DFT results

With DFT (PBE), we obtain for tetragonal B1 Cr2 Eu1 Si2 (space group No. 123) a volumetric mass density of 6.13 g/cm3, an E_hull (compound itself excluded from the hull) of 126 meV atom⁻¹, a cohesion energy of 4.64 eV/atom and a Fermi-level density of states of 0.85 per eV per atom. With r2SCAN+U, we obtain for monoclinic Co1 Cs1 O2 (space group No. 9) a volumetric mass density of 4.31 g/cm3. With r2SCAN meta-GGA, we obtain for tetragonal Cs1 Hg2 Li3 S4 (space group No. 119) a volumetric mass density of 4.91 g/cm3, an E_hull (compound itself excluded from the hull) of 38 meV atom⁻¹ and a cohesion energy of 2.81 eV/atom. With r2SCAN+rVV10, we obtain for rhombohedral Br1 Cl3 Cu3 Li1 (space group No. 160) a volumetric mass density of 4.00 g/cm3, an E_hull (compound itself excluded from the hull) of 32 meV atom⁻¹ and a cohesion energy of 3.31 eV/atom. With r2SCAN+U+rVV10, we obtain for triclinic Fe2 Na1 O4 (space group No. 2) a volumetric mass density of 4.01 g/cm3 and an E_hull (compound itself excluded from the hull) of 72 meV atom⁻¹. Calculations on cubic Co3 Fe1 H1 (space group No. 221) with DFT (PBE) yield a volumetric mass density of 8.39 g/cm3, an E_hull (compound itself excluded from the hull) of 49 meV atom⁻¹, a cohesion energy of 4.43 eV/atom and a Fermi-level density of states of 1.00 per eV per atom. With r2SCAN meta-GGA, we obtain for Y3NiAl5 (space group P-62m) a volumetric mass density of 4.24 g/cm3, a cohesion energy of 4.48 eV/atom and a Fermi-level density of states of 0.283 per eV per atom. With r2SCAN meta-GGA, we obtain for tetragonal Mg1 O6 Sr2 Te1 (space group No. 87) a volumetric mass density of 5.65 g/cm3, an E_hull (compound itself excluded from the hull) of -64 meV atom⁻¹ and a cohesion energy of 5.01 eV/atom.